Simulation summary

With PBEsol ΔSCF on r2SCAN geometries, we obtain for a Hf atom (bonded to 7 O at 2.03 to 2.57 Å; bonded to the added O; 2.9 Å into the monoclinic HfO2(010) from the electrode's outer plane) at interstitial O (1.9 Å into the monoclinic HfO2(010) from the electrode's outer plane) in a stack of m-HfO2(010) between Pt(111) electrodes (remark: atoms' shifts narrowly missed their lab check; one small model of the interface; the shift's zero is unsure by a few tenths of an eV; the frozen core made Hf's shifts 21% too large in test molecules) a Hf 4f core-level binding-energy shift ΔEB from the mean peak position 3 to 5.5 Å from the metal in monoclinic HfO2(010) with the defect absent of -0.46 eV, a frozen-orbital (initial-state) contribution to the Hf 4f BE shift relative to the mean line of defect-free monoclinic HfO2(010) at 3–5.5 Å from the metal of -0.23 eV and a Hf 4f core-level shift due to final-state effects, taking as reference the mean line 3 to 5.5 Å from the metal in the defect-free monoclinic HfO2(010) film of -0.23 eV.

With HSE06 ΔSCF on r2SCAN geometries, we obtain for the N-Hf pair (NO–HfLa) in hexagonal La2O3 (charge 0, on the O site with 4 La at 2.37 to 2.45 Å, atom: Hf with 1 N at 1.96 Å and 3 O at 2.02 Å, part of the defect) (remark: such values missed their lab check, which had only other elements; the frozen core may make Hf's shifts 10 to 20% too large) a Hf 4f XPS chemical shift vs. Hf on the La site (q = +1) of -0.71 eV.